Simulation summary

With HSE06, we obtain for W$_4$SSe$_7$ (P3m1, #156) a calculated widest gap in the density of states around E$_F$ of 1.275 eV and a calculated ε(lowest unoccupied) − ε(highest occupied) of 1.275 eV.
Calculations on S substituting for P (site 1 of 3) in Ga2Al2NP3 (Pm) (16.7% S) with PBE yield a lattice parameter a of 6.409 Å, a unit-cell parameter b of 3.757 Å, a unit-cell parameter c of 6.443 Å, an average distance from the impurity site to the 4 nearest atoms of 2.424 Å and a relative change in volume per atom of 0.274 %.
With PBEsol, we obtain for Mn substituting for Mg in MgNiH2 (P4/mmm) (under +1% of biaxial strain in the (001) plane (on the ordered crystal's own axes), 1 in 8) a lattice parameter a of 3.285 Å, a unit-cell parameter c of 3.064 Å, an average distance from the impurity site to the 8 nearest atoms of 2.080 Å and a relative change in volume per atom of -1.915 %.
With LDA, we obtain for the (0 0 1) facet of tetragonal CuZr$_2$ (5.5 Å film) a density of states N(E) averaged over approximately E$_F$ ± 0.2 eV of 1.965 states/eV per atom.
Calculations on HfWO$_4$ (P2$_1$/c, #14) with PBE (remark: doubtful: it includes the strain energy of another functional's geometry) yield a formation energy of -2.50 eV per atom.
Experimentally, GaS (P63/mmc) has a formation enthalpy of -1.006 eV/atom (298 K). Calculations on gallium(II) sulfide (GaS) (R$\bar{3}$m, #166) with PBE+D4 (remark: doubtful: it includes the strain energy of another functional's geometry) yield a formation energy of -0.71 eV per atom.
With LDA, we obtain for the (001) surface of YCrO3 (Pnma) (10.4 Å film) (remark: not the ground state; doubtful: it includes the strain energy of another functional's geometry) a surface energy γ of 1.95 J m-2.
With HSE06, we obtain for a Zr substitutional on Hf (Zr$_{Hf}$) in Hf$_3$GeO$_8$ (P$\bar{4}$3m, #215) (16.7% Zr) a calculated widest gap in the density of states around E$_F$ of 5.677 eV and a calculated ε(lowest unoccupied) − ε(highest occupied) of 5.677 eV.
Calculations on Pb$_2$SSe (R$\bar{3}$m, #166) with PBEsol yield a lattice parameter a of 4.240 Å, a unit-cell parameter c of 20.77 Å, a theoretical density of 8.096 g/cc, an average nearest-neighbor distance ⟨d$_{NN}$⟩ of 2.979 Å and a min. internuclear distance of 2.959 Å.
Experiment gives Li2SiO3 (Cmc21) a formation enthalpy of -1648.5 kJ/mol (298 K). With PW91, we obtain for lithium metasilicate (Li$_2$SiO$_3$) (Cmc2$_1$, #36) a formation energy of -2.53 eV per atom.
With RPBE, we obtain for MoCoSi (F$\bar{4}$3m, #216) (remark: doubtful: it includes the strain energy of another functional's geometry) a formation energy of -0.12 eV per atom.
With PBE0@PBE, we obtain for an ultrathin sheet of Al$_2$SeS (R3m, #160) (2 layers) a calculated E$_{gap}$ of 3.13 eV.
Calculations on an ultrathin sheet of rhombohedral bismuth selenide (R$\bar{3}$m, #166) (3 layers) with r2SCAN+D3(BJ) yield a cleavage energy of 0.32 J m-2.
With PBEsol, we obtain for a neutral Hg-site vacancy (V$_{Hg}$) (site 1 of 2) in CdHgTe$_2$ (R3m, #160) (32-atom cell, from the pure elements) a formation energy of 1.59 eV.
With PBEsol, we obtain for Cs$_2$SnGeBr$_6$ (P4/mmm, #123) a formation energy of -1.30 eV per atom.
With PET-OMAD-S (machine-learned potential), we obtain for TiHfCN (P4mm, #99) a Voigt–Reuss–Hill shear modulus of 175.6 GPa, a modulus of elasticity (Hill average) of 426.1 GPa, a second-order elastic constant C$_{11}$ of 486.4 GPa, a second-order elastic constant C$_{12}$ of 171.6 GPa, a second-order elastic constant C$_{13}$ of 94.30 GPa and a second-order elastic constant C$_{33}$ of 535.1 GPa.
Calculations on the (11$\bar{2}$0) facet of Ga$_2$AlP$_3$ (P3m1, #156) (5.8 Å film) with HSE06@PBE yield an electron affinity (EA) of 4.87 eV.
With PBE0, we obtain for ScAlN$_2$ (R$\bar{3}$m, #166) a calculated widest gap in the density of states around E$_F$ of 2.685 eV and a calculated ε(lowest unoccupied) − ε(highest occupied) of 2.685 eV.
With SevenNet-0 (machine-learned potential), we obtain for the (0 1 0) facet of ZrTiNbN$_3$ (Imm2, #44) (8.8 Å film) a surface energy γ of 0.99 J m-2.
Calculations on the (1 1 0) facet of B2 YCu (14.5 Å film) with PW91 yield a density of states N(E) averaged over approximately E$_F$ ± 0.2 eV of 0.743 states/eV per atom.
With PBE0@PBE, we obtain for a neutral In-on-Ga antisite in a sheet of InGaSe2 (32-atom cell) an ionisation energy of 6.69 eV.
Calculations on a neutral Si-site vacancy (V$_{Si}$) (site 9 of 11) in GeSi$_{11}$ (Cm, #8) (36-atom cell) with optB88-vdW (remark: doubtful) yield a total magnetic moment per cell of 0.499 μB and a maximum local spin moment of 0.096 μB.
Calculations on a neutral Ge antisite on the Sn site (Ge$_{Sn}$) in Ge$_7$Sn (P3m1, #156) (under +3% of biaxial strain in the (0001) plane, 32-atom cell) with PBEsol yield a calculated ε(lowest unoccupied) − ε(highest occupied) of 0.000 eV.
Calculations on As substituting for S in Mg4SSe3 (Pm) (1 in 4) with PBEsol yield a ΔE$_{sub}$ of 3.32 eV.